DFT results

Task: estimate the B3LYP-D4/C-PCM result for intermediate 2 of the GaCl₂(H₂O)-OGa(OH)₂(H₂O) + HF₂⁻ reaction in water (Ga–O scission, cluster model of Ga₂O₃) (3 further explicit waters, etchant at 1 mol/L, a path on which the metal first binds the new group; at this point: with the bond whole and a new group other than water on the metal).
Answer: Ga-O distance (bond to the leaving group) 2.043 Å